Calculated properties

a mean-field microkinetic model on optB88-vdW//rev-vdW-DF2 (worse than guessing on published processes) gives thermal ALD of CuAl on Al/Cu-terminated η2-CuAl(001) (axes b < c < a) from Cu(hfac)(vtms), then AlI3, then H2 (doses: 10 Pa for 2 s then 100 Pa for 10 s then 100 Pa for 10 s, with 5 s purges, hfac: hexafluoroacetylacetonate, vtms: vinyltrimethylsilane, SiC5H12) (remark: this model missed its lab check; the precursor already loosens a ligand as it lands; the model has no sink for the precursor's carbon, so any that stays limits growth; saturation is unsure, as dense layers rebuild the surface; no growth of CuAl; that may be false, as this functional puts deposition too far uphill) a net Al deposition per ALD cycle at 400 °C of 0.00 atoms/nm² and a net Cu deposition per ALD cycle at 400 °C of 0.0051 atoms/nm².

a mean-field microkinetic model on rev-vdW-DF2 (worse than guessing on published processes) gives thermal ALD of NiAl on Al-terminated NiAl(100) from Ni(CO)4, then AlI3, then H2 (doses: 10 Pa for 2 s then 100 Pa for 10 s then 100 Pa for 10 s, with 5 s purges) (remark: this model missed its lab check; growth from the precursor alone may be false; the model has no sink for the precursor's carbon, so any that stays limits growth; saturation is unsure, as dense layers rebuild the surface; no growth of NiAl, with solid C favoured; that may be false, as this functional puts deposition too far uphill; the precursor alone deposits more if its residues can form a compound) a net Al deposition per ALD cycle at 100 °C of 0.00 atoms/nm² and a net Ni deposition per ALD cycle at 100 °C of 0.081 atoms/nm².

a mean-field microkinetic model on rev-vdW-DF2 (worse than guessing on published processes) gives three-step thermal ALD of ZrAl<sub>3</sub> (ZrF<sub>4</sub> pulse, then Al(CH<sub>3</sub>)<sub>3</sub> pulse, then H<sub>2</sub> pulse) on Al-terminated D023-ZrAl<sub>3</sub>(110) (doses: 10 Pa for 2 s then 100 Pa for 10 s then 100 Pa for 10 s, with 5 s purges) (remark: this model missed its lab check; saturation is unsure, as dense layers rebuild the surface; growth, with solid C favoured; the co-reactant alone keeps depositing its own metal; the outcome rests on a by-product's vapour pressure, which is very unsure) a net Al deposition per ALD cycle at 400 °C of 4.4 atoms/nm² and a net Zr deposition per ALD cycle at 400 °C of 1.4 atoms/nm².

a mean-field microkinetic model on RPBE//rev-vdW-DF2 (worse than guessing on published processes) gives thermal ALD of CuAl2 on Al/Cu-terminated θ-CuAl2(101) from Cu(hfac)(cod), then Al(CH3CH(CH2)CH3)3 (doses: 10 Pa for 2 s then 100 Pa for 10 s, with 5 s purges, cod: 1,5-cyclooctadiene, hfac: hexafluoroacetylacetonate) (remark: this model missed its lab check; the precursor already loosens a ligand as it lands; the model has no sink for the precursor's carbon, so any that stays limits growth; saturation is unsure, as dense layers rebuild the surface; no growth of CuAl2, with solid C favoured; that may be false, as this functional puts deposition too far uphill) a net Al deposition per ALD cycle at 200 °C of 0.00 atoms/nm², a net Cu deposition per ALD cycle at 200 °C of 0.00 atoms/nm², a net Al deposition per ALD cycle at 300 °C of 0.00 atoms/nm², a net Cu deposition per ALD cycle at 300 °C of 0.00 atoms/nm², a net Al deposition per ALD cycle at 400 °C of 0.00 atoms/nm² and a net Cu deposition per ALD cycle at 400 °C of 0.00 atoms/nm².